DFT results

At the WC level, CaMgHg2Al2 (P-3m1) shows a density of states N(E) averaged over approximately E_F ± 0.2 eV of 0.345 states/eV per atom.